First-principles data

formula	case	theory	remark	result
a bilayer of SnSSe (Se-Sn-S from the bottom) on ZrSe2 in AbC BcA stacking	sites lettered from the bottom, anions in capitals, strained to a common lattice	rev-vdW-DF2	not checked against measurements; sensitive to the choice of valence shells	relative stacking energy (AbC AbC taken as zero) 20.80 meV per unit cell; interlayer spacing d (between the facing atomic planes) 3.093 Å
PtSSe/PtS2 heterobilayer (top/bottom) in AbC/CaB stacking, upper layer Se-Pt-S bottom to top	sites labeled bottom to top, uppercase for anions and lowercase for cations, strained to the same lattice parameter	DFT-LDA	not checked against measurements	relative stacking energy (AbC AbC taken as zero) 136.89 meV per unit cell; interlayer spacing d (between the facing atomic planes) 3.629 Å; electrostatic potential difference (vacuum above minus vacuum below) -590.5 mV